According to GGA-PBEsol, a Cd atom occupying an Al lattice site (CdAl) (next to 2 Al, 3 Mg and 6 Zr) in hexagonal Al1 Mg1 Zr1 [P-62m, no. 189] (1 in 9) has a near-Fermi-level density of states (DOS, window half-width ≈ 0.4 eV) of 0.594 states/eV per atom.
At the optB86b-vdW level, a neutral La-on-Ba antisite defect (LaBa) in tetragonal Ba2 Co2 La1 O8 Ta1 [P4/mmm, no. 123] (28-atom cell) shows a near-Fermi-level density of states (DOS, window half-width ≈ 0.4 eV) of 0.451 states/eV per atom, a spin polarisation near the Fermi level of -71.43 %, a net magnetic moment of the simulation cell (spin only) of 8.252 Bohr magnetons and a largest atomic spin magnetic moment of 1.953 Bohr magnetons.
At the r²SCAN level, a Hf atom occupying a Ta lattice site (HfTa) in tetragonal Ta2 Ti1 [I4/mmm, no. 139] (1 in 18) shows a near-Fermi-level density of states (DOS, window half-width ≈ 0.4 eV) of 1.494 states/eV per atom.
At the HSE level, a neutral W-on-Ta antisite defect (WTa) in cubic Ta3 W5 [Im-3m, no. 229] (32-atom cell) shows a near-Fermi-level density of states (DOS, window half-width ≈ 0.4 eV) of 0.417 states/eV per atom.
At the DFT-LDA level, rock-salt cadmium selenide shows a near-Fermi-level density of states (DOS, window half-width ≈ 0.4 eV) of 0.338 states/eV per atom.
At the r2SCAN+D3(BJ)-ATM level, a K atom occupying a Ba lattice site (KBa) in double perovskite Ba2CdReO6 (1 in 8) shows a near-Fermi-level density of states (DOS, window half-width ≈ 0.4 eV) of 0.360 states/eV per atom, a spin polarisation near the Fermi level of 77.11 %, a net magnetic moment of the simulation cell (spin only) of 2.998 Bohr magnetons and a largest atomic spin magnetic moment of 0.410 Bohr magnetons.
According to r2SCAN+SOC, orthorhombic ordered Ta0.5Nb0.5Ru2Rh [Pmm2, no. 25] has a near-Fermi-level density of states (DOS, window half-width ≈ 0.4 eV) of 0.909 states/eV per atom.
According to r²SCAN, NbW4Mo [C2/m] has a near-Fermi-level density of states (DOS, window half-width ≈ 0.4 eV) of 0.419 states/eV per atom.
According to HSE12s, a neutral Pd vacancy (site 4 of 5) in WPd12In3 [P4/mmm] (32-atom cell) has a near-Fermi-level density of states (DOS, window half-width ≈ 0.4 eV) of 0.320 states/eV per atom.
According to r2SCAN+SOC, a neutral missing Mo atom (VMo) in tetragonal ordered W0.5Mo0.5Pt [P4/mmm, no. 123] (32-atom cell) (remark: doubtful: the average over energy may be far from the value at the Fermi level itself, and can even change the other way) has a near-Fermi-level density of states (DOS, window half-width ≈ 0.4 eV) of 0.694 states/eV per atom.
At the HSE level, a neutral missing O atom (VO) (site 4 of 5) in monoclinic Nb1 O12 Ti5 [C2/m, no. 12] (36-atom cell) shows a near-Fermi-level density of states (DOS, window half-width ≈ 0.4 eV) of 0.313 states/eV per atom.
According to vdW-DF-cx, orthorhombic Ag1 Cu1 V3 [Fmm2, no. 42] has a near-Fermi-level density of states (DOS, window half-width ≈ 0.4 eV) of 0.831 states/eV per atom.
According to HSE, a neutral missing Zn atom (Va_Zn) in tetragonal Pd9 V1 Zn2 [P4/mmm, no. 123] (48-atom cell) has a near-Fermi-level density of states (DOS, window half-width ≈ 0.4 eV) of 0.644 states/eV per atom.
According to HSE, tetragonal P2 Rh5 Sc2 [P4/mmm, no. 123] has a near-Fermi-level density of states (DOS, window half-width ≈ 0.4 eV) of 0.352 states/eV per atom.
At the r²SCAN level, orthorhombic Co1 Ir2 W1 [Amm2, no. 38] shows a near-Fermi-level density of states (DOS, window half-width ≈ 0.4 eV) of 0.500 states/eV per atom, a spin polarisation near the Fermi level of 7.75 % and a largest atomic spin magnetic moment of 1.399 Bohr magnetons.
According to GGA-PBEsol, monoclinic Ca2 In7 La4 Sn1 Sr2 [Cm, no. 8] (middle pair) has a near-Fermi-level density of states (DOS, window half-width ≈ 0.4 eV) of 0.686 states/eV per atom and a defect–defect interaction energy (negative if attractive) of 0.075 eV.
At the rev-vdW-DF2 level, orthorhombic Ni1 Si1 V1 [Pnma, no. 62] shows a near-Fermi-level density of states (DOS, window half-width ≈ 0.4 eV) of 0.797 states/eV per atom.
According to r²SCAN, a neutral missing Ga atom (VGa) (next to 3 Al and 9 Ga) in hexagonal Ag1 Al1 Ga3 [P63mc, no. 186] (40-atom cell) has a near-Fermi-level density of states (DOS, window half-width ≈ 0.4 eV) of 0.330 states/eV per atom.
At the r2SCAN+rVV10 level, a neutral Si-on-Ni antisite defect (SiNi) in tetragonal Hf4 Ni1 Si1 [P4/mcc, no. 124] (24-atom cell) shows a near-Fermi-level density of states (DOS, window half-width ≈ 0.4 eV) of 0.805 states/eV per atom.
According to GGA-PBEsol, a W atom occupying a Nb lattice site (WNb) in orthorhombic Al4 Nb1 Ru1 Ti2 [Pmmm, no. 47] (1 in 4) has a near-Fermi-level density of states (DOS, window half-width ≈ 0.4 eV) of 0.639 states/eV per atom.
At the HSE level, a Cr atom occupying a Ni lattice site (CrNi) in CsCl-type nickel monoaluminide (25% Cr) (remark: doubtful: the average over energy may be far from the value at the Fermi level itself, and can even change the other way) shows a near-Fermi-level density of states (DOS, window half-width ≈ 0.4 eV) of 0.202 states/eV per atom.
According to MGGAC, a Zr atom occupying a Ca lattice site (ZrCa) (site 1 of 3) in tetragonal ordered Sr0.25Ca0.75Mg [P4/mmm, no. 123] (16.7% Zr) has a near-Fermi-level density of states (DOS, window half-width ≈ 0.4 eV) of 0.708 states/eV per atom.
According to SG4, a neutral Pt interstitial in SrPt2O6 [P-31m] (27-atom cell) has a near-Fermi-level density of states (DOS, window half-width ≈ 0.4 eV) of 0.461 states/eV per atom.
According to HISS, a Nb atom occupying a Ta lattice site (NbTa) in tetragonal Mo1 Ta1 W6 [P4/mmm, no. 123] (1 in 4) has a near-Fermi-level density of states (DOS, window half-width ≈ 0.4 eV) of 0.264 states/eV per atom.